According to HSE06 (relaxed in HSE06) + transition-state theory with r²SCAN prefactors, a-Ga-Zn-O (Ga:Zn = 1:2) containing an F_i defect (site average) (remark: a learned potential made the glass; not checked against measurements; a lower hop is often missed; one hop doesn't show how mobile it is) has a log₁₀ of the minimum-barrier F site-to-site hop rate (per s), charge -1, at 100 °C of 1.5, a log₁₀ of the minimum-barrier F site-to-site hop rate (per s), charge -1, at 250 °C of 4.8 and a log₁₀ of the minimum-barrier F site-to-site hop rate (per s), charge -1, at 400 °C of 6.7.
At the rev-vdW-DF2//r²SCAN+rVV10 level, the removal of one surface atom as SrBr2(g) on tetragonal SrTiO3(001) with TiO2 termination, initially bare, after exchange of 5.0 O/nm², each for 2 Br (in-plane supercell area: 1.21 nm2) (remark: not checked against measurements; a rebuilt layer, which a real surface needn't reach; an upper bound) shows a removal energy of the most easily removed site found, with surface species providing any ligands of 2.43 eV.
At the r2SCAN meta-GGA level, SiC in F-43m (under equibiaxial tensile strain in the (111) plane, relaxed along the normal) (remark: not checked against measurements) shows a first-peak true stress of the perfect crystal in biaxial tension of 47.8 GPa, a biaxial ε_eng at σ_peak of 20 % and an ideal-strength-to-biaxial-modulus ratio of 0.077.
According to transition-state theory on HSE06-D3(BJ)//r²SCAN+rVV10 with a ωB97M-V cluster correction, the etch step (*O)SiF3 + CF4(g) → *OCF3 + SiF4(g) (CF4 breaking the last Si-O back bond; once the site has reacted with 1 HF) on α-quartz SiO2(0001) with 9.7 × 10¹⁴ F atoms/cm² (lateral cell size: 1.44 nm²) (remark: r2SCAN+rVV10 missed its lab check on barriers) has a log10 of the elementary-step rate per free surface site in s⁻¹ from the gas at p = 1 Torr and T = 25 °C of -73.1, a log10 of the elementary-step rate per free surface site in s⁻¹ from the gas at p = 1 Torr and T = 250 °C of -41.5, a log10 of the elementary-step rate per free surface site in s⁻¹ from the gas at p = 1 Torr and T = 600 °C of -24.5 and a common logarithm of the rate coefficient in s⁻¹ for crossing the barrier from the adsorbed state at 25 °C of -64.8.
At the LAK on r²SCAN geometries level, a Ga atom (neighbours O at 1.83, 1.85, 1.85 and 1.88 Å; nearest metal Ga at 2.82 Å; 5.21 Å from the defect) at an O vacancy holding one H (charge 0; as H on metal; the missing O was bonded to 3 Ga; nearest metals Ga at 1.8 Å, Ga at 2.3 Å, Ga at 2.8 Å, Ga at 3.1 Å and Ga at 3.6 Å) in amorphous Ga2O3 (remark: not checked against measurements; a learned potential made the glass; the isotropic part lacks core polarization; this form is never the stable one in HSE06) shows an isotropic component of the ⁶⁹Ga hyperfine coupling tensor of 31.2 MHz, a ⁶⁹Ga principal hyperfine coupling (smallest in magnitude) of 27.7 MHz, an intermediate-magnitude principal component of the gallium-69 hyperfine interaction of 28.0 MHz and a largest-magnitude ⁶⁹Ga A-tensor principal component of 37.9 MHz.
At the r2SCAN meta-GGA level, an In atom (bonded to 6 O; 3.46 Å from the defect) at interstitial H (charge +1; as a hydroxyl; nearest metals Ga at 2.4 Å, Ga at 2.5 Å, Zn at 2.6 Å, Zn at 2.7 Å and Ga at 2.9 Å) in amorphous In-Ga-Zn oxide (In:Ga:Zn = 1:3:6) (remark: not checked against measurements; a learned potential made the glass; without the cell's charged background, about 0.2 eV higher per unit of positive charge; with the core hole its sign may differ) shows an In 1s XPS binding energy shift (initial-state approximation) referenced to the mean of all In sites in the defect-free film of 0.43 eV and an In 1s binding energy shift in the initial-state approximation, relative to the same atom without the defect of 0.26 eV.
According to HSE06 on r²SCAN geometries, an O atom (bonded to 3 In; 3.34 Å from the defect) at an O vacancy (charge +2; the missing O was bonded to 4 In; nearest metals In at 2.1 Å, In at 2.3 Å, In at 2.6 Å, In at 2.7 Å and In at 3.3 Å) in amorphous In2O3 (remark: such values missed their lab check; a learned potential made the glass) has a C_Q (e²qQ/h) of ¹⁷O of 4.35 MHz.
According to vdW-DF2, RuCp2 adsorbed on bare WC(0001), ending in W (intact molecule, surface coverage 1.14 nm^-2) (remark: partly dissociated, with a bond stretched by over 18%) has a length of the shortest adsorbate-to-surface Ru-W bond of 2.62 Å.
At the binary-encounter-Bethe (BEB) theory on G0W0 levels//ωB97X-D3(BJ) level, gaseous MoO2Cl2(thf) (name: dichlorodioxo(tetrahydrofuran)molybdenum) (remark: not checked against measurements) shows a total electron-impact ionization cross section Q_ion(100 eV) of 25.7 Å², a total electron-impact ionization cross section Q_ion(200 eV) of 20.9 Å², a total electron-impact ionization cross section Q_ion(500 eV) of 12.5 Å² and a total electron-impact ionization cross section Q_ion(1000 eV) of 7.64 Å².
At the r2SCAN meta-GGA level, Sn on Hf's site next to Zr on Hf's site in monoclinic HfO2 in P21/c (charge 0) (remark: such values missed their lab check) shows an initial-state O 1s core-level binding energy shift relative to the pristine crystal for an atom 3.0 Å from the defect center (higher value of 2 inequivalent site types at that distance) of 0.01 eV, an initial-state O 1s BE shift vs. pristine bulk (one atom, 3.2 Å from defect center) of 0.08 eV, an initial-state O 1s BE shift vs. pristine bulk (one atom, 3.6 Å from defect center) of 0.22 eV, an initial-state O 1s BE shift vs. pristine bulk (one atom, 3.8 Å from defect center) of 0.02 eV, an initial-state O 1s BE shift vs. pristine bulk (one atom, 4.0 Å from defect center) of 0.13 eV and an initial-state O 1s BE shift vs. pristine bulk (one atom, 4.1 Å from defect center) of 0.01 eV.
According to r2SCAN meta-GGA, amorphous TaC with one added Pd atom (seeded in the largest open-volume sites and relaxed, site-averaged) (remark: not checked against measurements; a learned potential made the glass; the glass settled further at some sites) has an insertion energy relative to bulk Pd of -0.39 eV.
According to HSE06-D3(BJ)//r²SCAN+rVV10, the etch step (*Ge)2(*SiCl)SiCl + Cl(g) → (*Ge)(*SiCl)SiCl2 + *Ge• (Cl• breaking the Si-Ge back bond, from the Si side; Ge in place of two of the site's Si neighbours) on Si(100)-(2×1) passivated with one Cl per dimer atom (two per dimer) (in-plane supercell area: 1.18 nm2) (remark: this method missed its lab check on barriers; semilocal DFT tends to lower or remove radicals' barriers; the saddle covers only part of the step; the saddle may be that of another motion; without the halogen atom's spin-orbit coupling) has an energy of the TS referenced to the separated reactants of -0.17 eV.
According to PBE0-D3(BJ)/SMD//B3LYP-D4, the solution-phase reaction HF + Al(OH)2(NH2)(H2O) → NH3 + AlF(OH)2(H2O) (solvent: water) (non-ionized species at 1 mol·L⁻¹ in pure water, solvent not modeled explicitly) (remark: checked against only a few measurements; the continuum hydrates HF too weakly) has a Gibbs free energy change for the reaction at 25 °C of -26.3 kJ/mol.
According to r²SCAN on HSE06 geometries, Ga on Al's site next to Mg on Al's site in alpha-Al2O3 in R-3c (charge +1, spin 1, about C1 symmetry, nucleus: Al with 6 O at 1.82 to 1.99 Å, 6.59 Å from the atom with the most spin) has a ²⁷Al CQ of -2.54 MHz and a net unpaired spin inside the atomic Voronoi polyhedron of -0.007 electrons.
According to RPBE//rev-vdW-DF2, CH2CHNCH2* → CH2CHNCH* + H* on the Al-terminated NiAl(100) surface has a reaction barrier measured from the adsorbed reactant of 1.13 eV and an Ea,app (from the gas-phase reactant) of -1.27 eV.
According to r²SCAN+rVV10, interstitial ruthenium in zinc-blende GaSb in F-43m (remark: the spin is unsure; a lower state may be missing; the guest may have taken a host atom's site) has a number of singly occupied orbitals in the +2 charge state of 0.0.